{"compound": "a free-standing (011) film of 8 cation layers cut from polar orthorhombic (Pca21) ZrO2", "system": "polar axis c, with 1 HF taken up on each face per 38 Å² cell", "method": "LDA on r²SCAN+rVV10 geometries", "remark": "not checked against measurements; includes the effect of the field from its faces' net charge; it may have no barrier to the lower form; only metastable", "surface excess energy per unit area relative to the parent crystal and gaseous HF at 0 K, averaged over both sides [J/m^2]": 0.705, "energy with respect to the bulk monoclinic (P21/c) phase and isolated HF at 0 K [meV per cation]": 248.1}
{"compound": "isolated slab with 2 metal-atom layers built from bulk ferroelectric Pca21 HfO2 in the (001) orientation", "system": "polar c axis, 2 H2O adsorbed on each surface per 26 Å² cell, surfaces labeled by the as-cut polarization", "method": "r²SCAN on r²SCAN+rVV10 geometries", "remark": "not checked against measurements; the film left that phase as it relaxed, and what it became depends on the search", "surface excess energy per unit area relative to the parent crystal and gaseous H2O at 0 K, averaged over both sides [J/m^2]": -0.228, "energy with respect to the bulk monoclinic (P21/c) phase and isolated H2O at 0 K [meV per cation]": -124.7}